DFT results

compound; symmetry; functional; calculated VBM–CBM gap [eV]
RuCo₂NiGe₂; P3m1, No. 156; HSE06 hybrid DFT; 0.0